First-principles data

Within ωB97X-D3(BJ), an intermediate of the gas-phase ligand exchange Pt(CH3)3Cp + Zn(C2H5)2 → Pt(C2H5)(CH3)2Cp + Zn(C2H5)(CH3) (singlet, with both the old and the new bonds) is found to have a Zn-C bond distance (bond that forms during the reaction) of 2.19 Å and a Mayer bond order for the zinc–carbon bond established in the course of the reaction of 0.49.